Simulation summary

| formula | symmetry | functional | result |
|---|---|---|---|
| LaAu2Zn | Cmcm | r2SCAN | Vzz at the La nucleus -2.56 ×10²¹ V/m²; asymmetry parameter η of the La EFG tensor 0.45; magnitude of the La quadrupole coupling constant 12.8 MHz; highest NQR transition frequency for La 2.68 MHz; Vzz at the Zn nucleus 3.84 ×10²¹ V/m²; asymmetry parameter η of the Zn EFG tensor 0.20 |
| C6H8N12Zn | P-1 | r2SCAN+rVV10 | Vzz at the Zn nucleus -3.53 ×10²¹ V/m²; asymmetry parameter η of the Zn EFG tensor 0.57; magnitude of the Zn quadrupole coupling constant 10.4 MHz; highest NQR transition frequency for Zn 2.96 MHz |